tetragonal Ni4PtFeMn4 (space group P4mm) / PET-OMat-S (machine-learned potential) (remark: doubtful: it relaxed to a cell whose proportions differ from the given one's by over 8%) / incompressibility: 152 GPa
corundum-type V2O3 (space group R-3c), (10-11) surface, 4.0 Å film / HISS (remark: doubtful) / computed bandgap energy: 2.20 eV [experiment: bulk V2O3 (phase not stated): band gap 0.6 eV (approximate, insulating phase below about 150 K)]
rhombohedral InHgAsSe (space group R3m), cadmium-for-indium substitution, 1-in-7 replacement / PBEsol / substitution energy: 0.82 eV
cubic AuLaSrGe (space group F-43m), (110) face, 10.6 Å slab / r2SCAN+SOC / electron affinity: 2.75 eV
Ba3CaMg4Bi8 (space group I4mm) / PBEsol / BaMgBi2–CaMgBi2 mixing energy (P4/nmm endmembers as reference): 7.126 meV/atom
monoclinic AuCsTeSe2 (space group C2/c), (001) face, 3.6 Å slab / PBEsol+D3 (remark: doubtful: it includes the strain energy of another functional's geometry) / surface energy: 0.27 J m⁻²
monoclinic HfBi2FeO6 (space group P21/c) / PET-OMat-S (machine-learned potential) / incompressibility: 130 GPa
triclinic GaB4As2P2Sb (space group P1) / HSE06 (remark: doubtful) / electron effective mass: 0.29 m_e
tetragonal LaGe2NbO8 (space group I-4), neutral vacant germanium site (site 2 of 2), 60 atoms/cell / TM / computed largest Eg near the Fermi energy: 1.107 eV / computed occupied-unoccupied gap: 0.840 eV
cubic Cd3MgSe4 (space group P-43m) / vdW-DF-C09 / computed largest Eg near the Fermi energy: 1.095 eV / computed occupied-unoccupied gap: 1.095 eV
monoclinic MoW3Ge2Si6 (space group C2/m), aluminum-for-germanium substitution, 16.7% Al-doped / revTPSS / average DOS within approximately ±0.4 eV of the Fermi level: 0.184 states/eV per atom
monoclinic Ti3HfGe2Si6 (space group C2), aluminum-for-germanium substitution (10-fold site), 1-in-6 replacement / SOGGA11 / average DOS within approximately ±0.4 eV of the Fermi level: 0.383 states/eV per atom
tetragonal Al2Au2Y (space group I4/mmm), (100) face, 4.1 Å slab / TM / computed bandgap energy: 0.00 eV
monoclinic RhRuCa2O6 (space group C2/m), (110) face, 11.9 Å slab / HSE06 (remark: doubtful: it includes the strain energy of another functional's geometry) / surface energy: 1.61 J m⁻²
rhombohedral SnIn2MnO6 (space group R-3) / PBEsol+DMFT (remark: not the ground state) / largest screened d-shell local moment in the paramagnetic phase: 4.842 μB / max. instantaneous d moment: 4.858 μB
tetragonal GeSi3 (space group P-4m2), neutral vacant silicon site (site 5 of 5), 48-atom simulation cell, Si-rich chemical potentials / HSE06 (remark: doubtful: it includes the strain energy of another functional's geometry) / energy of formation: 3.09 eV
Ti2VMo5 (space group I4/mmm), neutral Ti-on-Mo antisite (next to 8 Mo), 32-atom cell, from the pure elements / PET-OMat-S (machine-learned potential) / energy of formation: 0.21 eV
trigonal CdYCsBr6 (space group P312) / HSE06 / computed largest Eg near the Fermi energy: 4.632 eV / computed occupied-unoccupied gap: 4.632 eV
monoclinic Mo2NbSSe5 (space group Cm) / rVV10 / average volume per atom: 21.3 Å3/atom
tetragonal Zn3Au2Ni (space group P4/mmm) / OFR2 / average DOS within approximately ±0.2 eV of the Fermi level: 0.353 states/eV per atom
tetragonal IrV, gallium-for-iridium substitution, 25% Ga-doped / HSE06 / average DOS within approximately ±0.4 eV of the Fermi level: 0.659 states/eV per atom
tetragonal TaHfC2 (space group P4/nmm) / HSE06 (remark: doubtful: it includes the strain energy of another functional's geometry) / formation energy: -0.91 eV atom⁻¹
trigonal AcLi2NaP2 (space group P-3m1), neutral hydrogen interstitial, 54-atom host supercell, chemical potentials taken from the elemental phases / r2SCAN+rVV10 / energy of formation: 0.97 eV
tetragonal Zn4Pt2La (space group P42/mnm) / r²SCAN / average volume per atom: 17.6 Å3/atom
monoclinic CuAsF5 (space group C2/c), two-dimensional crystal, number of layers: 2 / HSEsol (remark: not the ground state) / total magnetic moment per atom: 0.14 μB per atom
orthorhombic Bi2SeO6 (space group Ccce), (110) face, 10.7 Å slab / HISS+SOC (remark: doubtful: it includes the strain energy of another functional's geometry) / surface energy: 0.05 J m⁻²
triclinic SnAg2GeSi2P6 (space group P1) / PBEsol / formation energy: -0.05 eV atom⁻¹
Nb3V8Al (space group P3m1) / r2SCAN+SOC / average DOS within approximately ±0.4 eV of the Fermi level: 1.098 states/eV per atom
KCu4S3 (space group P4/mmm), neutral S interstitial, 32-atom cell, from the pure elements / r2SCAN+D3(BJ) (remark: doubtful: it includes the strain energy of another functional's geometry) / energy of formation: 1.53 eV
InGa4As4Sb (space group Imm2), (100) surface, 4.1 Å film / PET-OMAD-S (machine-learned potential) / surface energy: 0.50 J m⁻²
LiYCu2P2 (space group P-3m1) / r²SCAN / formation energy: -0.92 eV atom⁻¹
trigonal TlMgO6I (space group P312), (11-20) face, 7.8 Å slab / PBEsol / computed bandgap energy: 0.24 eV